Simulation summary

Crystal & Functional & Remark & Result \\
\hline
crystalline BeNi–amorphous HfO2 interface & r2SCAN with HSE06 band edges & a learned potential made the glass; doubtful & hole barrier 3.806 eV \\
IrO2/AlP(001) interface & r2SCAN with HSE06 band edges & this method failed a lab check: a barrier's change between two contacts on one III–V crystal; this method failed a lab check: a barrier's change between two nitrides or other such compounds on Si or Ge & electron barrier 1.35 eV; hole barrier 0.90 eV \\
B2 TiTc(110)/monoclinic Cu2GeS3(010) interface & r2SCAN+rVV10 & - & shortest distance across 2.30 Å; interface dipole -0.11 eV \\
β-Ga1.75Al0.25O3/β-Ga2O3 heterostructure, coherently strained to (−201)-oriented β-Al0.75In0.25GaO3 & a dielectric-dependent hybrid+SOC & - & electron barrier from the first layer into the second -0.171 eV; calculated first layer's gap 5.228 eV; calculated second layer's gap 5.038 eV \\